DFT results

Compound & System & Theory & Remark & Quadrupole coupling C_Q of ⁷¹Ga [MHz] & Field-gradient asymmetry η \\
\hline
a-InGaZnO$_{4}$ at a low density of 5.53 g/cm³ & Ga atom (bonded to 5 O; 3.71 Å from the defect) at an O vacancy (charge +2; the missing O was bonded to 1 Ga and 3 Zn; nearest metals Ga at 2.3 Å, Zn at 2.6 Å, Zn at 3.1 Å, Zn at 3.5 Å and Ga at 3.6 Å) & r²SCAN & such values missed their lab check; a learned potential made the glass & -11.2 & 0.39 \\